Calculated properties

Hf$_{4}$ZrTiN$_{6}$ [P3, No. 143], neutral native nitrogen interstitial (N$_\text{i}$), 36-atom supercell, elemental reference states by r2SCAN+D3(BJ) -> formation energy 2.77 eV
Sc$_{3}$Ru$_{3}$ZnGa$_{8}$ [R3m, No. 160], two dopants in close proximity by DFT-r2SCAN -> shortest distance between the two Zn atoms 2.784 Å
Ti3Au4 [I4/mmm] by DFT-r2SCAN -> lattice constant a 3.371 Å, lattice constant c 20.76 Å, density 13.11 g/cm³, mean distance to the nearest neighbour 2.755 Å, shortest distance between two atoms 2.739 Å
TaRuAu [I4mm], (100) surface, 13.2 Å film by r2SCAN+rVV10+SOC -> work function 4.22 eV